According to r2SCAN+rVV10, Be3P2 in I-42d has a ΔHf of -0.33 eV/atom.

At the hybrid DFT (HSE06) level, Li2Bi2Nb2O9 in P-3c1 shows a magnetic moment of 0.00 μ_B/atom.

According to Boltzmann equation in the hybrid HSE06, wurtzite BeO (temperature: 300) has an average lattice thermal conductivity at room temperature from the Boltzmann transport equation (HSE06) of 388.94 W m⁻¹ K⁻¹, a phonon thermal conductivity κph in the direction where it is lowest, from the Boltzmann equation with HSE06 at room temperature of 386.29 W m⁻¹ K⁻¹, a κL,max/κL,min at room temperature (HSE06, BTE) of 1.01, a mean ratio of phonon linewidth to phonon frequency at room temperature from the Boltzmann equation with HSE06 force constants of 0.17 % and an off-diagonal fraction κOD/κL at room temperature from phonon Boltzmann transport at the HSE06 level of 0.03 %. When BeO (P63mc) is measured, the thermal conductivity is 220 W/(m K).

According to r2SCAN+rVV10, rhombohedral CsSiI3 in R3m has a volume per atom of 41.0 Å³/atom.

At the Boltzmann equation in the hybrid HSE06 level, pyrite-type SnO2 in Pa-3 (temperature: 300) shows an average lattice thermal conductivity at room temperature (HSE06) of 20.8 W m⁻¹ K⁻¹, a phonon thermal conductivity κph in the direction where it is lowest, from the Boltzmann equation with HSE06 at room temperature of 20.83 W m⁻¹ K⁻¹, a κL,max/κL,min at room temperature (HSE06, BTE) of 1.00, a mean ratio of phonon linewidth to phonon frequency at room temperature from the Boltzmann equation with HSE06 force constants of 1.02 % and an off-diagonal fraction κOD/κL at room temperature from phonon Boltzmann transport at the HSE06 level of 1.75 %. As measured, SnO2 (P42/mnm) has a thermal conductivity of 0.295 W/(cm K) (ceramic, 338.2 K, 98 wt% SnO2, bulk density 6.5 g/cm3).

At the DFT (r2SCAN) level, β-AgGaO2 shows a max. principal κL (300 K, BTE, r2SCAN) of 1.03 W m⁻¹ K⁻¹.

At the DFT (r2SCAN) level, antifluorite Rh2P shows a D_calc of 9.42 g/cm3, a ΔE vs. competing phases of -214 meV per atom, a cohesion energy of 5.60 eV/atom and a density of states at the Fermi level of 0.30 per eV per atom. Experiment gives it a density of 9.13 g/cm³ (cubic).

According to G0W0@r2SCAN, with spin-orbit coupling where it matters, averaged at 300 K, over all directions, Ge2O3 in R-3c has a ⟨mh*⟩ (G₀W₀) of 0.47 m₀.